(111)-oriented CoSi₂ with a bare surface ending in the atomic planes Si, Co, Si, surface Co atom (bonded to H and 7 Si; 0.6 Å below the adsorbate-free surface's top heavy atom) beside reacted SiH3(NiPr2) (split into C6H16NSi (on Co and Si) and H (on Co and Si)), coverage 0.91 per nm² by PBEsol ΔSCF on r²SCAN+rVV10 geometries (remark: its lab check passed, but had no case like this; its calibration, in a metal, may not carry over; other products may be lower) → core-level Co 2p3/2 binding energy (from the Fermi level, calibrated to one measured line) 778.53 eV